amorphous InGaZnO4, In atom (bonded to 5 O; 3.64 Å from the defect) at interstitial H (charge +1; as a hydroxyl; nearest metals Zn at 2.3 Å, In at 2.5 Å, In at 2.6 Å, Ga at 2.8 Å and Zn at 3.0 Å) | r²SCAN (remark: such values missed their lab check, which had only other elements; a learned potential made the glass) | ¹¹⁵In nuclear quadrupole coupling constant (C_Q) 241 MHz | quadrupolar asymmetry 0.47